Computed values

Calculations on tetragonal Mn4NiAl5 (P4/mmm) with r2SCAN yield an a-axis lattice constant of 2.737 Å, a cell parameter along the c axis of 17.46 Å, a density of 5.248 g/cm^3, a mean nearest-neighbour distance of 2.589 Å, a shortest center-to-vertex distance in the Al coordination polyhedron of 2.479 Å and a largest Al–ligand distance in the first coordination shell of 2.737 Å.
With SevenNet-0 (machine-learned potential), we obtain for orthorhombic LaNiSnSi (Cmcm) (shear strain of +1.8% between the [100] and [010] directions) an E_strained − E_unstrained of 0.310 meV/atom and a shear stress component of 0.278 GPa.
Calculations on rhombohedral Ca2RhPt3 (R-3m) with HSE06 yield a wavenumber of the lowest-lying optical phonon at the Brillouin zone centre (negative if imaginary) of 76.52 1/cm.
With r2SCAN, we obtain for tetragonal Ni5GaP (P4/mmm) (+2% equibiaxial strain in (100)) a D(E) averaged from about 0.2 eV below to about 0.2 eV above E_F of 0.184 states/eV per atom, an E_strained − E_unstrained of 8.322 meV/atom and an average in-plane stress (tensile positive) of 5.578 GPa.
With v2-sregTM, we obtain for C15 HfFe2 (Fd-3m) a D(E) averaged from about 0.2 eV below to about 0.2 eV above E_F of 0.594 states/eV per atom, a spin polarization near the Fermi level of 2.22 % and a largest on-site spin moment of 2.028 μB.
With PBEsol+DMFT, we obtain for tetragonal MnInGe (I4mm) a theoretical band gap of 0.0 eV.
With evGW0@PBEsol, we obtain for monoclinic Y2O3 (C2/m) (+3% equibiaxial strain in (010)) a theoretical band gap of 5.8 eV. Experimentally, unstrained Y2O3 (cubic, Ia-3) has a band gap of 5.6 eV.
With PET-MAD-S 1.6 (machine-learned potential), we obtain for cubic TaTiW2 (Fm-3m) a VRH shear modulus G of 46.00 GPa, a Young's modulus E in the Hill approximation of 128.0 GPa, a C11 of 244.0 GPa, a C12 of 173.2 GPa, a C44 of 54.81 GPa and a Poisson's ratio (Hill) of 0.392.
Calculations on trigonal Hg3Be5S7Se (P3m1) with GLLB-SC yield a theoretical band gap of 1.2 eV.
Calculations on cubic ScHfIrCo (F-43m) (-1% equibiaxial strain in (110)) with PBEsol yield an orbital magnetic moment μ_L of the most magnetic species of 0.041 μB, an E_strained − E_unstrained of 2.736 meV/atom and an average in-plane stress (tensile positive) of -2.757 GPa.
Calculations on Mo2CrTaN4 (P-3m1) (on the lattice of Mo2CrRuN4) with PBEsol yield a D(E) averaged from about 0.2 eV below to about 0.2 eV above E_F of 0.435 states/eV per atom, a VRH shear modulus G of 245.8 GPa, a Young's modulus E in the Hill approximation of 615.9 GPa, a C11 of 684.7 GPa, a C12 of 258.0 GPa and a C13 of 245.6 GPa.
With r2SCAN, we obtain for monoclinic Ba2Bi2O7 (C2/m) an a-axis lattice constant of 7.340 Å, a b-axis lattice constant of 11.42 Å, a cell parameter along the c axis of 5.850 Å, a density of 5.598 g/cm^3, a mean nearest-neighbour distance of 2.111 Å and a β (conventional cell) of 103.4 °.
Calculations on PbSi4 (Imm2) with r2SCAN yield a D(E) averaged from about 0.2 eV below to about 0.2 eV above E_F of 0.053 states/eV per atom, a VRH shear modulus G of 49.92 GPa, a Young's modulus E in the Hill approximation of 122.1 GPa, a Poisson's ratio (Hill) of 0.223, a polycrystalline longitudinal sound velocity of 5.554 km s⁻¹ and a polycrystalline transverse sound velocity of 3.314 km s⁻¹.
Calculations on Y2CS (R-3m) with r2SCAN-L yield a volume per atom of 19 A^3/atom.
With PET-MAD-S 1.6 (machine-learned potential), we obtain for ZrCu3S4 (P-43m) (-1.5% biaxial strain in the (001) plane, other dimensions held) an E_strained − E_unstrained of 2.792 meV/atom and an average in-plane stress (tensile positive) of -1.446 GPa.
Calculations on orthorhombic PbBr2 (Pnma) (at the lattice parameters of PbCl2) with evGW@r2SCAN yield a theoretical band gap of 4.3 eV.